Calculated properties

Crystal  Case  Theory  Binding energy of a single interstitial He atom [eV]  Relaxation volume Ω_rel of an interstitial helium atom [Å^3]  Change in total magnetization of the cell upon insertion of one He atom [μ_B]
alpha-TiO  He in an interstitial position (He_i)  DFT (r2SCAN)  -1.00  2.4  0.02